Computed values

compound; space group; case; functional; remark; result
hydroxylated monoclinic HfO2(001) surface (7.6 bridging OH/nm²); -; "Cl atom (bonded to Hf of the surface; accepting an H bond from O) of reacted SiMe3Cl (split into C3H9Si (on O) and Cl (on Hf)), surface coverage 0.95 nm⁻²"; r2SCAN on r2SCAN+rVV10 geometries; other products may be lower; "Bader charge of Cl (ground state) -0.73 e; Bader charge of Cl (with the core hole, counting its charge) 0.03 e; adsorbate's gain of Bader electrons with the core hole (which overstates the charge transfer) 0.20"
N interstitial at the asymmetric Σ75 (3 -4 0)/(2 -11 10) grain boundary in bcc Mo (52.2°); -; stability rank 1 (of 147 sites, from the most stable down) by ML interatomic potential, 0.67 solute atoms per nm² of area; DFT-r2SCAN; not checked against measurements; segregation energy from its most stable site in bulk Mo (negative if bound) -2.12 eV
silicon (001) (clean, 2x1 reconstruction); -; band of the scissor of SiH2 bonded to two Si (one mode per cell) at the reacting site after the step SiH2(g) → SiH2* (at the two atoms of one dimer (bare Si and bare Si)), simulation cell of 2.4 nm²; DFT-PBEsol; the product may have lower forms; harmonic wavenumber 829 cm-1
conversion of adsorbed CH3C(C)CH2 and adsorbed oxygen into adsorbed CH3C(C)CH and adsorbed OH on W(110); -; -; r2SCAN+rVV10//rev-vdW-DF2; not checked against measurements; reaction energy (each species adsorbed separately) 0.64 eV
the gas-phase dissociative ionization e⁻ + AlF(OH) → AlF⁺ + OH + 2 e⁻; -; -; CCSD(T)//ωB97X-D3(BJ); not checked against measurements; thermochemical threshold energy at 0 K 12.96 eV
reaction Ni(tmeda)Cl2(g) + [Al(CH3)3]2(g) → Ni(s) + 2 Al(CH3)2Cl(g) + tmeda(g) + C2H2(g) + 2 H2(g); -; tmeda: tetramethylethylenediamine; CCSD(T) with measured sublimation enthalpies; -; reaction enthalpy at 298 K 2.73 eV
gas-phase dissociative electron attachment e⁻ + SiH3(hmds) → SiH2(hmds) + H⁻; -; hmds: bis(trimethylsilyl)amido; r2SCAN-D4//ωB97X-D3(BJ); not checked against measurements; thermochemical threshold energy at 0 K 2.98 eV
amorphous InGaO_x (In/Ga = 1/1); -; "O atom (bonded to 1 In and 2 Ga; to 2 In and 2 Ga without the defect; 3.32 Å from the defect) at interstitial H (charge -1; as H on metal; nearest metals Ga at 1.7 Å, In at 2.0 Å, Ga at 3.3 Å, In at 3.3 Å and In at 3.4 Å)"; HSE06 on r2SCAN geometries; "such values missed their lab check; a learned potential made the glass; usually not the lowest form at this charge"; quadrupole coupling C_Q of ¹⁷O -2.98 MHz
otherwise H-saturated Ge(110); -; "reaction SiH2CH3* → SiH* + CH4(g) (elimination from an adsorbed fragment; the group's CH3 leaves with one of its own H atoms) at two bonded surface atoms (Ge-SiH2CH3 and Ge-H), surface supercell of 1.36 nm²"; r2SCAN+rVV10; -; "C-H distance at the transition state (a bond that the reaction forms) 1.52 Å; Si-C distance at the transition state (a bond that the reaction breaks) 2.28 Å; Si-H distance at the transition state (a bond that the reaction breaks) 1.52 Å; lower bound on the transition state's imaginary frequency 1176 cm-1"
gas-phase dissociative ionization e⁻ + BMe(NH2)2 → B(NH2)2⁺ + CH3 + 2 e⁻; -; -; B2GP-PLYP-D3(BJ)//ωB97X-D3(BJ); not checked against measurements; thermochemical threshold energy at 0 K 10.16 eV
an O vacancy in amorphous In-Zn oxide (In:Zn = 1:1); -; 162-atom sample no. 5, Fermi level at the conduction band minimum, against ½O2; DFT-r2SCAN; "a learned potential made the glass; not checked against measurements; corrected for the glass's own relaxation"; lowest formation energy plus long-range migration barrier (charge +2) 2.69 eV
reaction CoHCl2(g) + e⁻ → CoCl2⁻(g) + H(g); -; -; CCSD(T)//ωB97X-D3(BJ); "not checked against measurements; spin-contaminated"; thermochemical threshold energy at 0 K -1.24 eV
amorphous indium gallium zinc oxide with an atomic ratio of In:Ga:Zn = 3:2:1; -; "O atom (bonded to 3 In and 1 Ga; 2.60 Å from the defect) at an O vacancy (charge 0; the missing O was bonded to 2 In and 2 Ga; nearest metals In at 2.1 Å, In at 2.1 Å, Ga at 2.1 Å, Ga at 2.4 Å and In at 3.5 Å)"; DFT-r2SCAN; "such values missed their lab check; a learned potential made the glass"; "quadrupole coupling C_Q of ¹⁷O -3.55 MHz; field-gradient asymmetry η 0.34"
BH⁺ + NH3 + 2e⁻ channel in electron ionization of gas-phase BH(NH3); -; -; r2SCAN-D4//ωB97X-D3(BJ); "not checked against measurements; a ground state's spin is unsure"; thermochemical threshold energy at 0 K 10.51 eV
stack of pseudomorphic Si0.5Ge0.5 on Si(001); -; interface #1; DFT-HSE06; this method missed its lab check; valence band offset (VBM of Si0.5Ge0.5 less that of Si) 0.51 eV
amorphous InGaZnO4 (a-InGaZnO4); -; "O atom (bonded to 1 In and 3 Zn; to 1 Ga and 3 Zn without the defect; 3.41 Å from the defect) at interstitial H (charge -1; as a hydroxyl; nearest metals Ga at 2.2 Å, Zn at 2.3 Å, Ga at 2.7 Å, Ga at 2.7 Å and In at 3.0 Å)"; LAK on r2SCAN geometries; "such values missed their lab check; a learned potential made the glass; metals trap two of the electrons, and in HSE06 such forms are almost never as stable as charge +1"; quadrupole coupling C_Q of ¹⁷O -2.70 MHz
amorphous In-Zn oxide (In:Zn = 1:3); -; "O atom (bonded to 2 In and 2 Zn; 2.75 Å from the defect) at an O vacancy holding one H (charge -1; as H on metal; the missing O was bonded to 2 In and 2 Zn; nearest metals Zn at 1.8 Å, In at 2.0 Å, In at 2.3 Å, Zn at 2.4 Å and Zn at 3.3 Å)"; HSE06 on r2SCAN geometries; "such values missed their lab check; a learned potential made the glass; it may ionize in a larger cell; metals trap two of the electrons, and in HSE06 such forms are almost never as stable as charge +1"; quadrupole coupling C_Q of ¹⁷O 1.36 MHz
Cu(111) with adsorbed CH3NC(CH3)(O)O; -; -; RPBE//rev-vdW-DF2; "the same calculation in rev-vdW-DF2 missed its lab check; some starts fell apart, so it may be short-lived"; formation energy (against CH4(g), NH3(g), H2O(g) and H2(g)) 6.77 eV
amorphous SiO2 containing one OH for every six silicon atoms (simulated as Si36O75H6); -; reaction Si-OH + HF → Si-F + H2O of one molecule with one Si-OH bond, at one 1.62 Å bond picked for a low transition state, with the attacked Si bonded to 4 O, and the leaving O to 1 H and 1 Si at an angle of 122° to the bond, in the product; r2SCAN+rVV10; the glass is a bond-switching model; "Bader charge of the attacked Si 3.28 e; Bader charge of the molecule's F -0.85 e"
Al3Y; P63/mmc; hop of a host Al atom into an adjacent Al vacancy, migration path of 2.74 Å, initial-to-final site vector (-0.43, -0.43, 0) in crystal coordinates; DFT-r2SCAN; not checked against measurements; energy barrier 0.50 eV
gallium nitride; -; potassium replacing gallium, minimum-energy configuration at every charge state; DFT-HSE06; not checked against measurements; "relaxation volume (charge -2, Fermi level at the valence band top) 15.8 Å³; relaxation volume (charge -2, Fermi level at the conduction band bottom) 3.6 Å³; slope of the formation energy with tensile biaxial strain in the (001) plane (charge -2, Fermi level at the valence band top) -288 meV/%; slope of the formation energy with tensile strain under uniaxial stress along [100] (charge -2, Fermi level at the valence band top) -98 meV/%"
the aqueous reaction CH3COOH + Si(OH)3(OSiH3) → Si(OH)3(OC(O)(CH3)) + SiH3(OH); -; undissociated molecules at 1 mol/L in pure water, no explicit solvent; PBE0-D3(BJ)/SMD//B3LYP-D4; checked against only a few measurements; Gibbs energy of reaction at 25 °C 29.9 kJ/mol
wurtzite ZnO; P63mc; Cr on Zn's site, charge +2, spin 1, about C3v symmetry, nucleus: O with 1 Cr at 1.78 Å and 3 Zn at 2.11 to 2.13 Å, 1.78 Å from the atom with the most spin, mean of 3 alike; DFT-HSE06; -; "isotropic ¹⁷O hyperfine coupling a 1.14 MHz; axial ¹⁷O hyperfine coupling b (A∥ = a + 2b) 4.38 MHz; quadrupole coupling eQVzz/h of ¹⁷O -2.29 MHz; field-gradient asymmetry η 0.25; net spin on the atom (in its Voronoi cell) 0.017 electrons"
bare Ru(0001); -; ordered monolayer of the carboxylic acid C11H5F17O2 (R-COOH → RCOO* + ½ H2, R = 1H,1H,2H,2H-perfluorodecyl), 2.65 molecules per nm², 1 per cell; optB88-vdW on rev-vdW-DF2 geometries; "not checked against measurements; noisy by about 0.05 eV"; work function of the uncoated surface 5.33 eV